Simulation summary

* cubic yttrium oxide [Ia-3, cubic], Cl(O) defect, charge -1, spin 1, about C1 symmetry, nucleus: Y with 6 O at 2.27 to 2.33 Å, 3.62 Å from the atom with the most spin: PBEsol on HSE06 geometries (remark: hardly checked against measurements for such a metal; the orbital term is left out, and may be large; the isotropic part lacks core polarization) isotropic ⁸⁹Y hyperfine coupling a -14.3 MHz, axial ⁸⁹Y hyperfine coupling b (A∥ = a + 2b) -0.71 MHz